{"compound": "Hf5Mn4Fe", "space_group": "P4/mmm", "method": "r²SCAN", "total magnetic moment per atom [Bohr magnetons per atom]": 1.10}
{"compound": "PuPd₂Si₂", "space_group": "I4/mmm, tetragonal", "method": "LDA+SOC", "total magnetic moment per atom [Bohr magnetons per atom]": 0.00}
{"compound": "alpha-MnMoO4-type CrVO₄", "system": "at p = 3 GPa", "method": "HSE06", "total magnetic moment per atom [Bohr magnetons per atom]": 0.50}
{"compound": "Sr2RhCoN", "space_group": "P4/mmm", "method": "MS0", "remark": "doubtful: the cell isn't fully relaxed", "total magnetic moment per atom [Bohr magnetons per atom]": 0.46}